DFT results

La-Mg-Al compound LaMgAl$_3$ (space group I$\bar{4}$m2) / DFT-r2SCAN / bulk modulus: 65 GPa